DFT results

ZrHfSe2Te2 (P-3m1, no. 164) was studied in rVV10, where its density of states within about 0.2 eV of the Fermi energy equals 0.269 states/eV per atom.
SnNiAg (P4/nmm, no. 129) was studied in LDA, where its density of states within about 0.2 eV of the Fermi energy equals 0.594 states/eV per atom.